First-principles data

InP (space group P6_3mc) (fixed InAs cell) was studied in PBEsol, where its ⟨d_NN⟩ equals 2.633 angstrom and its mean distance d_avg of the 4 nearest atoms from the P site equals 2.637 angstrom.